DFT results

AlNbO4 (Cmmm), +3% uniaxial strain along [001]; r²SCAN; volume 10.6 Å³ per atom
ordered In<sub>0.5</sub>Ga<sub>0.5</sub>P<sub>0.5</sub>As<sub>0.5</sub> (Pmm2); GGA-PBEsol; lowest optical phonon at the zone centre (negative if imaginary) 67.07 cm⁻¹
SbVO3F (P21/c); PBE+U; largest spin moment on one atom 1.070 μB
C<sub>2</sub>GeTi (P6<sub>3</sub>mc), +1.6% biaxial (0001) strain at constant perpendicular cell length; TASK; calculated band gap 1.89 eV
Ag9In2Ga (P2/m); MACE-MPA-0 (machine-learned potential) (remark: doubtful); bulk modulus 72 GPa
ordered Ge<sub>0.5</sub>Sn<sub>2.5</sub>N<sub>4</sub> (Pm); GGA-PBE; shortest distance from Ge to its first shell of neighbours 1.853 Å; longest distance from Ge to its first shell of neighbours 1.968 Å
ordered Sr<sub>2</sub>AsCl<sub>0.2</sub>Br<sub>0.8</sub> (R-3m); GGA-PBE; volume 34.1 Å³ per atom
ordered CdS<sub>0.5</sub>Se<sub>0.5</sub> (P3m1); PBE0@PBE; calculated smallest direct gap 2.167 eV
GeSSe, sheet; GGA-PBE (remark: doubtful); electron affinity 5.56 eV
ZnSiSb2 (P4/mmm); MACE-MPA-0 (machine-learned potential) (remark: doubtful: it relaxed to a cell whose proportions differ from the given one's by over 8%); lowest optical phonon at the zone centre (negative if imaginary) -25.12 cm⁻¹
W2Se3Te (Pmn21); GW (G₀W₀@PBEsol); calculated band gap 1.08 eV
ordered PtGe<sub>0.5</sub>Si<sub>0.5</sub> (Pmc2<sub>1</sub>), +1.2% uniaxial strain parallel to [001]; GGA-PBEsol; density of states within about 0.2 eV of the Fermi level 0.233 states/eV per atom; energy relative to the unstrained cell 1.093 meV/atom; uniaxial stress, positive in tension 1.898 GPa
Mg10GeBi (C2), +2.4% biaxial strain in the (001) plane; r²SCAN; calculated band gap 0.00 eV
Mg<sub>2</sub>TlZn (F-43m), using the Mg<sub>2</sub>TlAl cell parameters; PBEsol+D3(BJ)-ATM; calculated band gap 0.00 eV
Sc2Ta2Al3 (P6/mmm); GGA-PBEsol; lattice constant a 5.230 Å; lattice constant c 5.265 Å; density 7.094 g/cm³; mean distance to the nearest neighbour 2.703 Å; shortest distance from Ta to its first shell of neighbours 2.517 Å; longest distance from Ta to its first shell of neighbours 3.271 Å
EuGe2-type CaSi2 (P-3m1), -2.25% biaxial strain in the (11-20) plane; LDA; lowest optical phonon at the zone centre (negative if imaginary) 194.3 cm⁻¹